1. amorphous In-Ga-Zn oxide (In:Ga:Zn = 10:1:1), O atom (neighbours Zn at 2.04 Å (which has 5 O), In at 2.08 Å (5 O), In at 2.09 Å (6 O)), defect-free, quenched sample 3, rearranged to a lower form, 1 eV broadening, energy scale calibrated to ZnO's measured peak: LAK with a full core hole on r²SCAN geometries (remark: such values missed their lab check; a learned potential made the glass) O K-edge absorption threshold (taken at a cross-section of 0.25 Mb) 530.89 eV, O K-edge XAS centroid (528–548 eV) 538.24 eV, position of the 1st of 3 absorption peaks at the O K edge 532.5 eV, absorption peak position E_peak at the O K edge (peak 2 of 3) 534.2 eV, energy of the 3rd of 3 absorption maxima at the oxygen K edge 536.2 eV
2. freestanding HfO₂ membrane with (110) faces and 8 cation layers, derived from the monoclinic P21/c polymorph, with 2 adsorbed H₂O per face in a 38 Å² surface unit cell: r²SCAN+rVV10 (remark: not checked against measurements) excess energy over the bulk monoclinic (P21/c) polymorph and free H₂O molecules at 0 K 91.6 meV per cation
3. gaseous N2, name: nitrogen: r²SCAN-D4//ωB97X-D3(BJ) ionization energy (adiabatic) 15.56 eV
4. OH adsorbed on bare CoSi2(111), ending in a Si-Co-Si trilayer, coverage 0.91 per nm², intact: RPBE (remark: not checked against measurements) energy of adsorption, negative when adsorption is favorable -3.38 eV
5. SiGe (space group F-43m) doped with 7.3×10²⁰ cm⁻³ Sb occupying 3.12% of the Ge sublattice, non-SOC calculation, ordered alloy host at its undoped r2SCAN lattice constants, periodic neutral impurity array: r2SCAN meta-GGA (remark: not checked against measurements) penetration of the Fermi level into the conduction band 0.228 eV
6. the reaction RuCp2* → Ru(cyclo[CCHCHCHCH])(Cp)* + H* on Ru(0001) precovered with 10.1 O per nm², 1.59 nm² cell: harmonic transition-state theory on optB88-vdW//rev-vdW-DF2 (remark: the same calculation in rev-vdW-DF2 missed its lab check on clean surfaces' barriers; includes a transfer of charge that depends on the cell, and is probably overstated; the barrier may be too low, as DFT didn't follow the whole path; may be too fast, as any rise to the separated fragments isn't counted) lg(k_fwd/s⁻¹) at 200 °C 10.6, lg(k_fwd/s⁻¹) at 300 °C 10.8, lg(k_fwd/s⁻¹) at 400 °C 10.9
7. the gas-phase reaction GeCl3I → GeCl3 + I: PBE0-D3(BJ) bond dissociation enthalpy at 298 K 240.6 kJ mol⁻¹, reaction entropy at 298 K and 1 bar 138 J/(mol K)
8. Ta(NMe2)5 adsorbed on bare α-quartz SiO2(0001), closed by siloxane bridges, coverage 0.70 per nm², intact: HSE06-D3//r²SCAN+rVV10 (remark: not checked against measurements) energy of adsorption, negative when adsorption is favorable -0.83 eV
9. niobium-doped In₂O₃ (Ia-3) containing 9.5×10²⁰ cm⁻³ of substitutional Nb_In (3.12% of that sublattice), dopants: neutral and periodic, site neighbors: 6 O, lattice: undoped r2SCAN, site symmetry: 2, SOC: off: TASK on r²SCAN geometries (remark: not checked against measurements; another form is close in energy, and other methods may prefer it; its carriers are neither clearly free nor bound) electron–dopant scattering potential (rms matrix element × cell volume) for states 0.62 Å⁻¹ apart and 1.21 eV from the band edge 41 eV Å³
10. isolated slab of 4 cation layers cleaved from bulk rutile TiO₂ (P42/mnm) along the (110) plane, 2×1 slab model with a 38 Å² cross section, 2 HF added to each of its two faces: one-shot HSE06 on r²SCAN+rVV10 orbitals and geometries (remark: not checked against measurements; sensitive to the arrangement of H) ionization potential change ΔI compared with the bare slab (bulk valence band top to vacuum level, both faces averaged) -0.28 eV
11. InGaZnO₄ quenched into the amorphous state at 270 K ps⁻¹, Ga atom (neighbours O at 1.83, 1.86, 1.86 and 1.88 Å; nearest metal Zn at 3.03 Å), defect-free quenched configuration #2: HSE06 ΔSCF on r²SCAN geometries (remark: not checked against measurements; a learned potential made the glass) Ga 2p XPS binding energy shift vs. the mean over Ga atoms in the defect-free film 0.20 eV
12. silicon carbide (space group F-43m, no. 216), intrinsic SF on (111), periodic images 50 Å apart: HSE06 on r²SCAN geometries (remark: a shift away from the gap comes only from the repetition; not converged with the faults' spacing) theoretical decrease in band gap 0.036 eV, valence band edge shift with respect to the perfect crystal 0.064 eV, CBM shift relative to the perfect crystal 0.028 eV